Gd2BiO2(001)/SrZnF4(001) by r2SCAN+rVV10 (remark: this method failed a lab check: work of separation) → ideal work of separation 2.45 J m-2
AlAs(110)/BaO(100) by r2SCAN+rVV10 → ideal work of separation 0.960 J m-2, closest atomic contact across the interface 1.76 angstrom, interfacial dipole 3.30 eV
TiAl3(101)/SnO2(100), fit 2 by r2SCAN+rVV10 (remark: this method failed a lab check: work of separation) → ideal work of separation 3.51 J m-2
Li2PdO2(011)/RbMnF3(111) by r2SCAN+rVV10 → ideal work of separation 1.02 J m-2, closest atomic contact across the interface 1.81 angstrom, interfacial dipole -1.68 eV
HoTe(100)/B2O3(01-11) by r2SCAN+rVV10 (remark: this method failed a lab check: work of separation) → ideal work of separation 0.538 J m-2
Ir2P(100)/Al(100) by r2SCAN+rVV10 → ideal work of separation 6.51 J m-2, closest atomic contact across the interface 2.49 angstrom, contact potential difference Φ(film) − Φ(substrate) 0.800 eV
Fm-3m ScSe(100) on Fd-3m ZnGa2O4(100) by r2SCAN+rVV10 (remark: this method failed a lab check: work of separation) → ideal work of separation 2.10 J m-2
WC(10-11)/hexagonal NbN(10-11), fit 2 by r2SCAN+rVV10 → ideal work of separation 6.57 J m-2, closest atomic contact across the interface 2.16 angstrom, contact potential difference Φ(film) − Φ(substrate) 0.595 eV
β-MoTe2(001)/MoSe2(0001) by r2SCAN+rVV10 (remark: this method failed a lab check: work of separation) → ideal work of separation 0.292 J m-2
NiSb(0001)/V3Ge(100), fit 2 by r2SCAN+rVV10 → ideal work of separation 3.97 J m-2, closest atomic contact across the interface 2.33 angstrom, contact potential difference Φ(film) − Φ(substrate) 0.839 eV
cubic C(100)/monoclinic BiVO4(010) by r2SCAN+rVV10 → ideal work of separation 2.36 J m-2, closest atomic contact across the interface 1.39 angstrom, interfacial dipole 0.608 eV
TiO(20-1)/tetragonal PbTiO3(100) by r2SCAN+rVV10 (remark: this method failed a lab check: work of separation) → ideal work of separation 2.23 J m-2
CaSc2O4(100)/monoclinic Ga2O3(100) by r2SCAN+rVV10 → ideal work of separation 1.11 J m-2, closest atomic contact across the interface 1.97 angstrom, interfacial dipole -1.55 eV
Y2S3(10-1)/Ag2ZnSiS4(010) by r2SCAN+rVV10 → ideal work of separation 0.639 J m-2, closest atomic contact across the interface 2.32 angstrom, interfacial dipole -0.350 eV
NiSb2(010)/Nb3Au(100) by r2SCAN+rVV10 → ideal work of separation 2.89 J m-2, closest atomic contact across the interface 2.51 angstrom, contact potential difference Φ(film) − Φ(substrate) 0.810 eV
Cu(100)/TeO2(101), fit 2 by r2SCAN+rVV10 (remark: this method failed a lab check: work of separation) → ideal work of separation 0.982 J m-2